Simulation summary

When hexagonal barium silver gold arsenide (Ba2AgAuAs2) (space group P-6m2, #187) is calculated with DFT (LDA) (remark: doubtful: it includes the strain energy of another functional's geometry), the formation enthalpy is -0.88 eV/atom.

We ran hybrid DFT (HSE06) on monoclinic magnesium platinum silicide (MgPt2Si2) (space group C2/m, #12) (remark: doubtful: it includes the strain energy of another functional's geometry) and found that its formation enthalpy is -0.81 eV/atom.

When tetragonal samarium cobalt boride (SmCo2B2) (space group I4/mmm, #139) is calculated with DFT (PBEsol), the formation enthalpy is -0.49 eV/atom.

We ran rVV10 on monoclinic Hf2PtS3Se3 (space group Cm, #8) and found that its formation enthalpy is -1.07 eV/atom.

When orthorhombic cesium palladium sulfide (Cs2PdS2) (space group Immm, #71) is calculated with DFT (PBEsol), the formation enthalpy is -0.95 eV/atom.

When FeIr2Co4 (space group Amm2) is calculated with DFT (r2SCAN), the formation enthalpy is 0.00 eV/atom.

We ran DFT (r2SCAN) on triclinic Y6Ga2Se9S3 (space group P1, #1) and found that its formation enthalpy is -1.87 eV/atom.

When rhombohedral intermetallic Pt3Ni4 (space group R3m, #160) is calculated with DFT (PBEsol), the formation enthalpy is 0.02 eV/atom.

We ran hybrid DFT (HSE06) on HfNb2WN4 (space group P-6m2) (remark: doubtful: it includes the strain energy of another functional's geometry) and found that its formation enthalpy is -0.99 eV/atom.

We ran PET-OMat-S (machine-learned potential) on TiSiGe (space group Fdd2) and found that its formation enthalpy is -0.46 eV/atom.

We ran hybrid DFT (HSE06) on monoclinic manganese nickel sulfide (MnNiS4) (space group C2/m, #12) (remark: doubtful: it includes the strain energy of another functional's geometry) and found that its formation enthalpy is -0.38 eV/atom.

We ran PBEsol+D3(BJ) on orthorhombic Mg2Cd2SeTe3 (space group Amm2, #38) (remark: doubtful: it includes the strain energy of another functional's geometry) and found that its formation enthalpy is -0.56 eV/atom.